| crystal | symmetry | theory | remark | result |
|---|---|---|---|---|
| VMg2O3 | P-3m1 | r2SCAN+U | without LO-TO splitting | highest zone-center phonon 651 cm-1 |
| TiIr3Al2 | P4/mmm | DFT-r2SCAN | - | formation energy -1.03 eV/atom |